* CaCd2ZnS4 (R3m): r2SCAN (remark: without LO-TO splitting) highest Γ-point phonon frequency 344 cm-1
* YHfGe (P4/nmm, no. 129): PET-OMAD-S (machine-learned potential) bulk modulus B 85 GPa
* Ta$_{3}$Pt$_{4}$Cu (Pmmm, no. 47): HSE06 minimum optical phonon frequency ω$_{min}$ at the Γ point (imaginary modes negative) 47.52 cm-1
* Ni$_{3}$PdTl$_{8}$ (Pm-3m, no. 221): MACE-MPA-0 (machine-learned potential) isotropic aggregate V$_{P}$ 2.449 km s⁻¹, polycrystalline transverse sound velocity 1.205 km s⁻¹, Debye characteristic temperature from elastic data 140.4 K